B2NP (P-4m2, no. 115), -1% strain applied along the [001] axis
functional: LDA
computed smallest direct gap: 0.389 eV

Ga2AlBN4 (P-42m, no. 111), +2.25% (001) biaxial strain
functional: r2SCANh
computed smallest direct gap: 4.035 eV

Y2ScGaN4 (R-3m, no. 166)
functional: HSE
computed smallest direct gap: 2.472 eV

CaBe2P2 (P-3m1, no. 164)
functional: HSE
computed smallest direct gap: 2.211 eV

GaBP2 (P-4m2, no. 115)
functional: GW (G0W0@PBE)
computed smallest direct gap: 1.504 eV

CaMg2As2 (P-3m1, no. 164), -0.75% (0001) biaxial strain
functional: GW (G0W0@PBE)
computed smallest direct gap: 2.575 eV

NaLi2Sb (Fm-3m), at 2.5 GPa
functional: GW (G0W0@PBE)
computed smallest direct gap: 3.123 eV

SiSn (P-6m2, no. 187)
functional: GW (G0W0@PBE)
computed smallest direct gap: 0.527 eV